DFT results

At the rev-vdW-DF2 level, dissociation of adsorbed cyclo[CH2CH2CH2CH2CH2CH2CH2CH] into cyclo[CH2CH2CH2CH2CH2CH2CHCH]* and H* on Cu(111) (remark: not checked against measurements) shows a reaction energy with each species adsorbed separately of -0.24 eV.
According to r2SCAN+rVV10, tetrakis(dimethylamido)hafnium adsorbed on a full inhibitor layer of butanoic acid (bound by nPrCOOH + NH2* → C4H7O2* + NH3; 4.3 per nm²), less one molecule per cell, on a-Si3N4 with 4.3 NH2/nm² and 4.3 NH/nm² (in-plane cell area 1.16 nm²) (remark: not checked against measurements; one patch of a glass that a learned potential made; the slab has a lower form) has an adsorption energy of the intact molecule, negative when bound of -0.78 eV.
At the r2SCAN+rVV10 level, the reaction O-SiMe3* + O3 → O-SiMe2(OOOMe)* (oxidant's insertion; following O-H* + SiMe3(NMe2) → O-SiMe3* + HNMe2; the grafted Si is bonded to one O of the surface) on low-cristobalite SiO2(101) with 4.9 single silanol groups per square nanometre (in-plane supercell area 1.63 nm²) shows a Si-O bond length of the newly formed bond in the product of 1.69 Å and a C-O bond length of the newly formed bond in the product of 1.43 Å.
At the scalar-relativistic PBE0 level, an isolated pair of neutral Mg atoms (lowest electronic state found, relative to the separate atoms) (remark: not checked against measurements) shows a potential energy of interaction with the atoms 0.35 Å apart of 971.1 eV, a potential energy of interaction with the atoms 0.4 Å apart of 696.9 eV, a potential energy of interaction with the atoms 0.45 Å apart of 520.0 eV, a potential energy of interaction with the atoms 0.5 Å apart of 403.4 eV, a potential energy of interaction with the atoms 0.6 Å apart of 266.8 eV and a potential energy of interaction with the atoms 0.7 Å apart of 162.3 eV.
At the r2SCAN+rVV10 level, a free-standing (112) film of 8 cation layers cut from tetragonal (P42/nmc) ZrO2 (indexed on a 3.6 × 3.6 × 5.2 Å cell, with 1 HF taken up on each face per 37 Å² cell) (remark: not checked against measurements; it may have no barrier to the lower form; sensitive to the arrangement of H; only metastable; the k-mesh can miss a band edge) shows a mean IE of the two faces of 8.30 eV, an electron affinity averaged over both surfaces of 3.82 eV and a calculated E_gap (counting any surface states) of 4.48 eV.
At the ωB97M-V//ωB97X-D3(BJ) level, gaseous MoPhCl5 (name: pentachloro(phenyl)molybdenum) shows a Mo 4d weight in the excess-electron MO of the relaxed anion of 66 %, a Cl 3p weight in the excess-electron MO of the relaxed anion of 28 % and a r_rms of the extra electron's orbital in the relaxed anion of 1.7 Å.
According to rev-vdW-DF2//r2SCAN+rVV10, the reaction MoCl5 → MoCl4* + Cl* at a full inhibitor layer of ethanol (bound by EtOH + OH* → C2H5O* + H2O; 5.9 per nm²) on non-crystalline HfO2 with 6.7 surface OH groups per square nanometer (in-plane cell area 1.19 nm²) (remark: not checked against measurements; from a constrained structure, not a true saddle; one patch of a glass that a learned potential made) has an E_TS relative to the separated reactants of 0.96 eV, a reaction barrier from the adsorbed state of 1.58 eV and a change in transition-state energy due to the inhibitor (inhibited − uninhibited, most favorable site on each) of 3.12 eV.
According to ωB97M-V/SMD//B3LYP-D4, the intermediate in the aqueous oxidation of the Si-Si bond of Si(SiH3)F2-SiH3 (a cluster model of silicon) by H2O2 with H3O⁺ (3 further explicit waters, etchant at 1 mol/L, its parts already together, multistep oxidation; at this point: adduct) has a Wiberg bond index of the Si–Si bond to the leaving group of 0.92, an IAO-derived charge of the silicon center of 1.15 e, an IAO charge on the leaving Si of 0.33 e and a Si-O WBO (newly formed bond) of 0.44.
According to r2SCAN-D4/SMD//B3LYP-D4, Si–Si bond oxidation by H2O2 in water at a SiF2-Si edge site of the H-capped Si10 cage cluster modeling Si(100) (with 3 extra water molecules treated explicitly, 1 mol L⁻¹ etchant, oxidation via a multistep mechanism) (remark: this method missed its lab check) has an overall free-energy barrier ΔG‡ (25 °C, largest climb from the reactants or any earlier minimum) of 31.9 kJ mol⁻¹ and a per-bond log10 TST rate (rate in s⁻¹) for 1 M etchant at T = 25 °C of 7.2.
According to RPBE on r2SCAN+rVV10 geometries, one W atom on free-standing pristine monolayer 1H-WSe2, at 6% biaxial tension (remark: not checked against measurements) has a penetration barrier through the sheet from the most stable site of 2.72 eV.
According to r2SCAN with HSE06 band edges + a hydrogenic model with r2SCAN's band mass, a hydrogen interstitial defect in N5Ta3 (#63) (remark: a lower state may be missing) has a trap level E_t − E_v (+/0) of 2.27 eV and a donor ionization energy (+/0) of 0.00 eV.
According to ωB97X-D3(BJ), gaseous CoCl(CO)⁺ (quartet, cation of: carbonylchlorocobalt) has a vibrational wavenumber in the harmonic approximation (mode 1 out of 6, lowest first) of 35 1/cm, a vibrational wavenumber in the harmonic approximation (mode 2 out of 6, lowest first) of 254 1/cm, a vibrational wavenumber in the harmonic approximation (mode 3 out of 6, lowest first) of 279 1/cm, a vibrational wavenumber in the harmonic approximation (mode 4 out of 6, lowest first) of 283 1/cm, a vibrational wavenumber in the harmonic approximation (mode 5 out of 6, lowest first) of 510 1/cm and a vibrational wavenumber in the harmonic approximation (mode 6 out of 6, lowest first) of 2371 1/cm.
According to r²SCAN, Si (Fd-3m) with Bi on 0.463% of the Si sites (2.3×10²⁰ cm⁻³) (periodic array of neutral dopants, at the undoped r2SCAN lattice) (remark: the same calculation in HSE06 missed its lab check) has a [m_opt(SOC) − m_opt(no SOC)]/m_opt(no SOC) for the rigid-band pristine host with the same number of electrons of 0.0 %.
According to transition-state theory on r2SCAN+rVV10, MoOF4 adsorbed on a full inhibitor layer of butanethiol (bound by BuSH → C4H9S* + ½ H2; 5.9 per nm²) on clean Mo(110) (in-plane cell area 1.54 nm²) (remark: not checked against measurements; it binds more strongly between the inhibitors; rates may be too high at low temperature; the adsorbed precursor is ionized, so this holds only at about one per cell; with estimated vibrations) has an Arrhenius activation energy of molecular desorption at 400 °C of 1.14 eV, a log₁₀ of the Arrhenius prefactor for desorption of the intact molecule, in s⁻¹, at 400 °C of 15.9, a 250 °C rate constant for desorption as the intact molecule, as log10(k/s⁻¹) of 4.9, a 400 °C rate constant for desorption as the intact molecule, as log10(k/s⁻¹) of 7.4 and a 550 °C rate constant for desorption as the intact molecule, as log10(k/s⁻¹) of 8.9.
According to ωB97M-V/SMD//B3LYP-D4, Si-Ge bond breaking by H2O in the water-solvated SiH(GeH3)F-GeH3 cluster model of SiGe (microsolvated by 3 additional waters, in pure water, associative channel) (remark: this method missed its lab check; the change with temperature is unreliable; ωB97M-V's barriers for Ge and SiGe are far above those from measured etch rates) has an overall free-energy barrier ΔG‡ (80 °C, largest climb from the reactants or any earlier minimum) of 80.7 kJ mol⁻¹, a log10(k_Eyring/s⁻¹) per bond at 80 °C in pure water of 0.9, an overall free-energy barrier ΔG‡ (160 °C, largest climb from the reactants or any earlier minimum) of 93.6 kJ mol⁻¹ and a log10(k_Eyring/s⁻¹) per bond at 160 °C in pure water of 1.7.
At the r2SCAN on HSE06 geometries level, C on O's site next to a vacancy of O in HfZrO4 (Pc) (polar orthorhombic phase, Hf and Zr in alternate (001) planes, charge +3, spin 1/2, on the O site with 1 Hf and 2 Zr at a mean 2.11 Å and the O site with 2 Hf and 1 Zr at a mean 2.11 Å, about C1 symmetry, nucleus: Hf with 5 O at 2.05 to 2.11 Å and 1 C at 2.19 Å, 2.19 Å from the atom with the most spin) (remark: the isotropic part lacks core polarization) shows an isotropic hyperfine coupling constant of ¹⁷⁷Hf of 116 MHz and a ¹⁷⁷Hf dipolar HFC A_dip (A∥ = A_iso + 2A_dip) of 14.0 MHz.
According to r2SCAN+rVV10//rev-vdW-DF2, the reaction NH* + O* → OH* + N* on Si-terminated NiSi2(111) (remark: not checked against measurements) has a reaction energy with each species adsorbed separately of -0.10 eV.
At the optB88-vdW//rev-vdW-DF2 level, the reaction HMe-amd* → Me-amd* + H* on Al/Sc-terminated Al3Sc(111) (HMe-amd: N,N'-dimethylacetamidine, Me-amd: N,N'-dimethylacetamidinate) (remark: the same calculation in rev-vdW-DF2 missed its lab check) shows an activation energy from the adsorbed reactant of 0.77 eV and a TS energy vs. gas-phase reactant of -1.04 eV.
According to HSE, a Si dangling bond (backed by three O) with added H near the interface of SiO2 on Si0.75Ge0.25(110) strained to Si (4.3 Å into the amorphous SiO2 from interface 2) (remark: one site in one model; shallow levels aren't counted; a lower structure may be missing) has a stable charge from the valence band maximum to the conduction band minimum of Si0.75Ge0.25 of 0.00 e.
At the B2GP-PLYP-D3(BJ)//ωB97X-D3(BJ) level, the gas-phase ion-pair formation e⁻ + Ru(allyl)Cl(CO)2 → Ru(allyl)Cl(CO)⁻ + CO⁺ + e⁻ (remark: not checked against measurements) shows a thermochemical reaction threshold ΔE(0 K) of 13.65 eV.
At the optB88-vdW//r2SCAN+rVV10 level, the reaction [C2H5O]* + Ru(tmm)(CO)3 → [C2H5O]Ru(tmm)(CO)2* + CO (Ru(tmm)(CO)3 = tricarbonyl(trimethylenemethane)ruthenium) at a full inhibitor layer of ethanol (bound by EtOH + OH* → C2H5O* + H2O; 5.4 per nm²), less one molecule per cell, on non-crystalline Al2O3 with 7.2 surface OH groups per square nanometer (in-plane cell area 1.11 nm²) (remark: not checked against measurements; one patch of a glass that a learned potential made; the separated products may be too high; the slab has a lower form) shows a ΔE_rxn (separated reactants → separated products) of 0.97 eV.
At the HSE06 on r2SCAN+rVV10 geometries level, anatase-phase TiO2 with 2 Bi substituted for Ti and 1 O atom removed in a cell of 8 formula units (lowest-energy config. found, stress σ = 0) (remark: the same calculation in r2SCAN+rVV10 missed its lab check; the anatase cell is probably only metastable; these methods wrongly put other TiO2 phases below rutile) shows an E − E_rutile of -159.0 meV per formula unit.
According to r²SCAN, wurtzite AlN with Be on 6.25% of the cation sites and compensating vacancies on 2.08% of the N sites (stress-free, one quasi-random Al45Be3N47 cell) has a clamped static relative permittivity perpendicular to the c axis of 7.98 and a static dielectric constant parallel to c at constant strain, ε_∥^S of 9.36.
According to rev-vdW-DF2, the reaction 11/3 CoAl(s) + Co(CO)3(NO)(g) → 4/3 Al2O3(s) + AlN(s) + 14/3 Co(s) + 3 C(s) (remark: this method missed its lab check, putting depositions too far uphill) has an E_elec(products) − E_elec(reactants) of -15.16 eV, a reaction free energy at 200 °C with each gas at 1 bar of -13.40 eV, a reaction free energy at 300 °C with each gas at 1 bar of -13.04 eV and a reaction free energy at 400 °C with each gas at 1 bar of -12.68 eV.
According to B2GP-PLYP-D3(BJ)//ωB97X-D3(BJ), gaseous IrI2⁺ (triplet, cation of: iridium diiodide) (remark: the singlet is spin-contaminated, so the true gap is probably about twice this; a ground state's spin is unsure) has a relative electronic energy of the singlet (triplet = 0) of 0.04 eV.
According to transition-state theory on CCSD(T)//PBE0-D3(BJ), the gas-phase reaction As(OiPr)3 + H2O → As(OH)(OiPr)2 + iPrOH (remark: not checked against measurements; the barrier from the reactants' complex may be much higher) has a log10 k_eff (s⁻¹) per molecule at 100 Pa co-reactant pressure and 200 °C of -10.0, a log10 k_eff (s⁻¹) per molecule at 100 Pa co-reactant pressure and 300 °C of -8.0 and a log10 k_eff (s⁻¹) per molecule at 100 Pa co-reactant pressure and 400 °C of -6.5.
According to r2SCAN-D4//ωB97X-D3(BJ), the gas-phase dissociative ionization e⁻ + Pt(OH) → Pt⁺ + OH + 2 e⁻ (remark: not checked against measurements) has a thermochemical reaction threshold ΔE(0 K) of 12.50 eV.
According to optB88-vdW//rev-vdW-DF2, CH3C/Ir(111) (slab cell with a surface area of 1.03 nm²) has a mean energy of formation per adsorbate from CH4(g) and H2(g) at 7.8 per nm² of 0.98 eV and a mean energy of formation per adsorbate from CH4(g) and H2(g) at 9.7 per nm² of 1.33 eV.
At the r2SCAN+rVV10 level, HfO2 in the monoclinic P21/c phase, Nb substituting on 12.5% of cation sites and N on 6.25% of anion sites (fully relaxed, single Hf28Nb4O60N4 SQS) shows a Born effective charge Z* of Nb (average) of 6.00 e, a Born effective charge Z* of Hf (average) of 5.22 e, a Born effective charge Z* of O (average) of -2.63 e and a Born effective charge Z* of N (average) of -3.15 e.
According to r2SCAN-D4/SMD//B3LYP-D4, the aqueous cleavage of the Si-O bond of Si(CH3)3-OSi(OH)3 (a cluster model of a silylated oxide or low-k film) by water (helped by ethylenediamine) (associative attack at 1 molar etchant, with 3 more water molecules included explicitly) (remark: this method missed its lab check) has a Gibbs energy change ΔG for forming the prereaction complex from the separated reactants at 25 °C of -7.6 kJ mol⁻¹, a free energy of the Si–O bond-forming transition state TS1 relative to the isolated reactants at 25 °C of 83.8 kJ mol⁻¹, a Gibbs free energy of the intermediate (adduct) relative to the separated reactants at 25 °C of 73.7 kJ mol⁻¹, a free energy of the second transition state (Si–O bond breaking) relative to the isolated reactants at 25 °C of 75.1 kJ mol⁻¹ and a Gibbs free energy change from the separated reactants to the product complex at 25 °C of 6.0 kJ mol⁻¹.
According to PBE0-D3(BJ), gaseous [In(OiPr)3]2 has a permanent electric dipole moment of 0.34 D, an energy of the highest occupied molecular orbital of -7.19 eV, a calculated energy difference between the LUMO and the HOMO of 6.14 eV, a zero-point vibrational correction of 1544.3 kJ mol⁻¹, an absolute entropy at 298 K (standard state) of 945 J/(mol K) and a wavenumber of the strongest IR-active mode in the harmonic approximation of 1003 1/cm.
At the harmonic transition-state theory on rev-vdW-DF2 level, Al(C2H5)2Cl(a) → Al(C2H5)Cl(a) + C2H5(a), NiAl(110), Al/Ni termination (remark: this method missed its lab check on barriers) shows a log10(k_f/s⁻¹) at 200 °C of 9.5, a log10(k_f/s⁻¹) at 300 °C of 9.9, a log10(k_f/s⁻¹) at 400 °C of 10.3, a lg(k_rev/s⁻¹) at 300 °C, site-normalised, unit coverages of 10.2 and a log10 of the reactive sticking coefficient at 300 °C of 0.0.